Computed values

Calculations on trigonal PON (P3₂, trigonal) (wavelength: 532) with at 532 nm, r²SCAN carried to HSE06's gap by Miller's rule yield a largest phase-matched effective d at 532 nm of 0.00 pm/V, a phase-matched d²/n³ at 532 nm of 0.00 pm²/V², a powder's d at 532 nm of 1.56 pm/V and a d for like polarisations at 532 nm in the best direction of 2.09 pm/V.